Calculations on a N$_{\mathrm{O}}$ center in N-phase sodium niobate (1 out of 18) with DFT (PBE) yield a lattice parameter along the a axis of 5.558 Å, a cell length c of 13.95 Å, a mean nearest-neighbor distance d$_{NN}$ of the dopant site of 1.960 Å and a change in average atomic volume of 0.776 %. Calculations on Pb2SnS2Te in P3m1 with DFT (PBE) yield a lattice parameter along the a axis of 4.334 Å, a cell length c of 10.63 Å, a calculated density of 6.960 g/cc, an average nearest-neighbour interatomic distance of 3.003 Å and a minimum nearest-neighbour distance of 2.969 Å.